We ran HSE12s on AgCu$_3$In$_3$ intermetallic in I4mm (remark: doubtful: it relaxed to a cell whose proportions differ from the given one's by over 8%) and found that its density of states within about 0.2 eV of the Fermi level is 0.330 states/eV per atom. We ran r2SCAN+rVV10 on Zr2MoTe6 in C2/m and found that its density of states within about 0.2 eV of the Fermi level is 0.717 states/eV per atom.